Simulation summary

decomposition of adsorbed CCCCC to adsorbed CCCC and adsorbed atomic carbon on Al-terminated RuAl(100) by rev-vdW-DF2 (remark: not checked against measurements) → reaction energy relative to isolated adsorbed species, without coadsorbate interactions 0.95 eV
bare TiN(100), reaction IMe → C5H7N2* + H* (by C-H scission, on the surface's metal atoms; IMe = 1,3-dimethylimidazol-2-ylidene), 1.16 nm² cell by r²SCAN+rVV10 (remark: not checked against measurements) → adsorbed-product state energy with respect to the isolated reactants -1.42 eV
pristine Mo(110), reaction AlMe2(OiPr) → C5H12AlO* + H* (by C-H scission; AlMe2(OiPr) = isopropoxodimethylaluminium), supercell area of 1.12 nm² by RPBE//r²SCAN+rVV10 (remark: not checked against measurements; other bonds change too) → adsorbed-product state energy with respect to the isolated reactants -1.66 eV
bond scission in adsorbed C$_2$H$_6$ to give 2 CH$_3$* on Ru(0001) by optB88-vdW//rev-vdW-DF2 (remark: not checked against measurements) → reaction energy relative to isolated adsorbed species, without coadsorbate interactions -0.24 eV
the reaction acac* + CH3OH* → Hacac* + CH3O* on Co(0001), Hacac: acetylacetone (enol), acac: acetylacetonate by RPBE//rev-vdW-DF2 (remark: not checked against measurements) → reaction energy relative to isolated adsorbed species, without coadsorbate interactions 0.08 eV
dissociation of adsorbed CH$_2$NC into adsorbed CHNC and H on Ni(111) by rev-vdW-DF2 (remark: not checked against measurements) → reaction energy relative to isolated adsorbed species, without coadsorbate interactions 0.15 eV
NiAl(110) with 4.3 Br per square nanometre adsorbed on its terrace, etch step *AlBr + *Br → AlBr2(g) (the Al is an adatom, and takes Br from the terrace), cell area 0.92 nm² by RPBE//r²SCAN+rVV10 (remark: not checked against measurements; the open-shell product is less sure) → E$_{rxn}$ to the isolated products 1.92 eV, E$_{des}$(product) 2.26 eV, negative of the adsorption energy of the gaseous product in its most stable adsorbed form found 2.26 eV
methylated amorphous SiO$_2$ with 2.8 Si-CH$_3$/nm² and 1.4 OH/nm² (model of SiOCH), reaction C-H* + RuO4 → C-(RuO4·H)* at a full inhibitor layer of octylphosphonic acid (bound by OctPO3H2 + OH* → PC8H18O3* + H2O; 0.7 per nm²), supercell area of 1.45 nm² by ωB97M-V//r²SCAN+rVV10 (remark: not checked against measurements; one patch of a glass that a learned potential made; the slab may have a lower form) → adsorbed-product state energy with respect to the isolated reactants -2.19 eV
surface reaction Cp_ad → cyclo[CCHCHCHCH]_ad + H_ad on RhAl(110) terminated by Al and Rh by rev-vdW-DF2 (remark: not checked against measurements) → reaction energy relative to isolated adsorbed species, without coadsorbate interactions 0.45 eV
the reaction Mo(N(CH3)2)* + H* → Mo* + HN(CH3)2* on Si-terminated tetragonal MoSi2(112) by RPBE//rev-vdW-DF2 (remark: this method puts whole depositions too far uphill) → reaction energy relative to isolated adsorbed species, without coadsorbate interactions 0.59 eV
reaction SiN(C(CH3)(NCH3))(CH3)* → Me-amd* + Si* on Ru/Si-terminated CsCl-type RuSi(110), Me-amd: N,N'-dimethylacetamidinate by r²SCAN+rVV10//rev-vdW-DF2 (remark: not checked against measurements) → reaction energy relative to isolated adsorbed species, without coadsorbate interactions 0.13 eV
dissociation of adsorbed acac into adsorbed CH$_3$C(O)CHC(CH$_2$)O and H on Cu(111), acac: acetylacetonate by RPBE//rev-vdW-DF2 (remark: not checked against measurements) → reaction energy relative to isolated adsorbed species, without coadsorbate interactions 0.93 eV
CH$_3$C(CH$_3$)NC(ads) → CH$_3$C(CH$_2$)NC(ads) + H(ads) on NiSi(111) with mixed Ni/Si termination by r²SCAN+rVV10//rev-vdW-DF2 (remark: not checked against measurements; the surface itself rearranges) → reaction energy relative to isolated adsorbed species, without coadsorbate interactions -0.48 eV
Cu$_2$O(100) with 5.6 bridging OH/nm² (model of native copper oxide), reaction Ru(acac)2(CO)2 → Ru(acac)(CO)2* + acac* (Ru(acac)2(CO)2 = bis(acetylacetonato)dicarbonylruthenium), supercell area of 1.43 nm² by optB88-vdW//r²SCAN+rVV10 (remark: not checked against measurements) → adsorbed-product state energy with respect to the isolated reactants -0.29 eV
surface reaction SiHI$_2$* → SiI$_2$* + H* on the Si-terminated PtSi(011) surface (axes b < a < c) by rev-vdW-DF2 (remark: not checked against measurements) → reaction energy relative to isolated adsorbed species, without coadsorbate interactions -0.40 eV
the reaction CH2CH2OH* → CH2CHOH* + H* on Ir(111) by rev-vdW-DF2 (remark: not checked against measurements) → reaction energy relative to isolated adsorbed species, without coadsorbate interactions -0.23 eV